We ran DFT (r2SCAN) on the S_C defect in TiTaAlC [P-6m2] (1 in 8) and found that its D(E) averaged from about 0.4 eV below to about 0.4 eV above EF is 0.371 states/eV per atom.
When CaPt2In7 [Fmmm] is calculated with vdW-DF2, the D(E) averaged from about 0.4 eV below to about 0.4 eV above EF is 0.371 states/eV per atom.
We ran DFT (PBEsol) on the neutral S_i defect in Sc8C3NS3 [R-3m] (30-atom cell) and found that its D(E) averaged from about 0.4 eV below to about 0.4 eV above EF is 0.248 states/eV per atom.
We ran rMS-RPBEl on the Se_B defect in hexagonal TaB2 (1 in 16) and found that its D(E) averaged from about 0.4 eV below to about 0.4 eV above EF is 0.354 states/eV per atom.
When a neutral Pd vacancy in Ta3Pd2 [I4/mmm] (25-atom cell) is calculated with hybrid DFT (HSE06), the D(E) averaged from about 0.4 eV below to about 0.4 eV above EF is 0.589 states/eV per atom.
We ran DFT (PBEsol) on the Ga_Hg defect in Ag3Hg [Pm-3m] (1 in 8) and found that its D(E) averaged from about 0.4 eV below to about 0.4 eV above EF is 0.269 states/eV per atom.
We ran hybrid DFT (HSE06) on BaGe3 [I4/mmm] and found that its D(E) averaged from about 0.4 eV below to about 0.4 eV above EF is 0.353 states/eV per atom.
We ran DFT (LDA) on the (110) surface of Ga [Cmcm] (13.1 Å film) and found that its D(E) averaged from about 0.4 eV below to about 0.4 eV above EF is 0.368 states/eV per atom.
We ran DFT (LDA) on the Sn_In defect in Y4InS2 [P21/m] (1 in 4) and found that its D(E) averaged from about 0.4 eV below to about 0.4 eV above EF is 0.649 states/eV per atom.
We ran BEEF-vdW on Au2AgIn2 [Pmmn] and found that its D(E) averaged from about 0.4 eV below to about 0.4 eV above EF is 0.341 states/eV per atom.
When the Ag_Cu defect (next to 4 Cu, 4 Mg and 4 Pd) in Mg2Pd3Cu3 [Pmmm] (1 in 12) is calculated with HSE03, the D(E) averaged from about 0.4 eV below to about 0.4 eV above EF is 0.191 states/eV per atom.
We ran BEEF-vdW on CoAgCu [C2/m] and found that its D(E) averaged from about 0.4 eV below to about 0.4 eV above EF is 0.774 states/eV per atom, its degree of spin polarisation around EF is -55.87 % and its highest spin moment of any atom is 1.611 Bohr magnetons.
When the neutral Ag_Sc defect (8-fold site) in Sc4PdAg3 [P4/mmm] (32-atom cell) is calculated with HSE12s, the D(E) averaged from about 0.4 eV below to about 0.4 eV above EF is 0.611 states/eV per atom.
When the neutral Mo_Se defect (site 3 of 6) in TaWMoSe6 [Cm] (27-atom cell) is calculated with rVV10, the D(E) averaged from about 0.4 eV below to about 0.4 eV above EF is 0.340 states/eV per atom.
When Mo substituting for Co in Co3Si [P63/mmc] (1 in 18) is calculated with MS-B86bl, the D(E) averaged from about 0.4 eV below to about 0.4 eV above EF is 0.925 states/eV per atom.
When the neutral Nb_Sc defect in ScNb2Si2 [P4/mbm] (30-atom cell) is calculated with DFT (r2SCAN) (remark: doubtful), the D(E) averaged from about 0.4 eV below to about 0.4 eV above EF is 0.395 states/eV per atom.
When the neutral V_Au defect in ZrAuCu4 [F-43m] (24-atom cell) is calculated with DFT (r2SCAN), the D(E) averaged from about 0.4 eV below to about 0.4 eV above EF is 0.463 states/eV per atom.
When the neutral V_Mg defect in MgLa2Si2 [P4/mbm] (30-atom cell) is calculated with DFT (r2SCAN), the D(E) averaged from about 0.4 eV below to about 0.4 eV above EF is 0.447 states/eV per atom.
We ran DFT (PBEsol) on the neutral V_Fe defect (site 2 of 3) in Fe3PdNi4 [Pmma] (32-atom cell) and found that its D(E) averaged from about 0.4 eV below to about 0.4 eV above EF is 0.879 states/eV per atom, its degree of spin polarisation around EF is -51.08 %, its total magnetization of the cell is 41.42 Bohr magnetons and its highest spin moment of any atom is 2.926 Bohr magnetons.
When the neutral V_Si defect (site 4 of 5) in Pt2Ni6Ge3Si5 [Pm] (32-atom cell) is calculated with AM05, the D(E) averaged from about 0.4 eV below to about 0.4 eV above EF is 0.327 states/eV per atom.
When the neutral V_Ba defect in BaCuAs [P63/mmc] (24-atom cell) is calculated with DFT (PBEsol) (remark: doubtful), the D(E) averaged from about 0.4 eV below to about 0.4 eV above EF is 0.362 states/eV per atom.
When the neutral Ru_Sn defect in TiRuIrSn [I-4m2] (32-atom cell) is calculated with DFT (r2SCAN), the D(E) averaged from about 0.4 eV below to about 0.4 eV above EF is 0.349 states/eV per atom.
When the Cu_Co defect (next to 4 B, 2 Co and 9 Fe) in Fe3Co4NiB4 [Amm2] (1 in 12) is calculated with DFT (r2SCAN), the D(E) averaged from about 0.4 eV below to about 0.4 eV above EF is 0.571 states/eV per atom, the degree of spin polarisation around EF is -54.87 %, the total magnetization of the cell is 36.53 Bohr magnetons and the highest spin moment of any atom is 2.585 Bohr magnetons.
When the neutral Ti_Au defect in Ti3AuAl2 [P4/mmm] (24-atom cell) is calculated with hybrid DFT (HSE06), the D(E) averaged from about 0.4 eV below to about 0.4 eV above EF is 0.681 states/eV per atom.
When the N_S defect (site 2 of 2) in TaW3S2Se6 [P3m1] (1 in 6) is calculated with HSE06+D3(BJ), the D(E) averaged from about 0.4 eV below to about 0.4 eV above EF is 0.176 states/eV per atom.
When the Hf_Ta defect in Zr2TaRh [P4/mmm] (1 in 8) is calculated with BEEF-vdW, the D(E) averaged from about 0.4 eV below to about 0.4 eV above EF is 0.912 states/eV per atom.
We ran DFT (PBEsol) on CaRuGa2 [R-3m] and found that its D(E) averaged from about 0.4 eV below to about 0.4 eV above EF is 0.498 states/eV per atom.
We ran DFT (r2SCAN) on Zr4TaS10 [C2/m] and found that its D(E) averaged from about 0.4 eV below to about 0.4 eV above EF is 0.270 states/eV per atom.
When Ti4Co3IrGe4 [Pm] is calculated with MS0, the D(E) averaged from about 0.4 eV below to about 0.4 eV above EF is 0.674 states/eV per atom.
We ran BEEF-vdW on the Pd_Rh defect in Ca4RhAg3 [R-3m] (1 in 4) and found that its D(E) averaged from about 0.4 eV below to about 0.4 eV above EF is 0.526 states/eV per atom.
We ran rev-vdW-DF2 on the As_Te defect (next to 2 Re and 1 Sn) in Re3SnS4Te4 [R3m] (1 in 16) and found that its D(E) averaged from about 0.4 eV below to about 0.4 eV above EF is 0.411 states/eV per atom.
When the C_N defect (next to 3 Hf and 3 Zr) in HfZr2NbN4 [R-3m] (6.25% C) is calculated with SG4, the D(E) averaged from about 0.4 eV below to about 0.4 eV above EF is 0.317 states/eV per atom.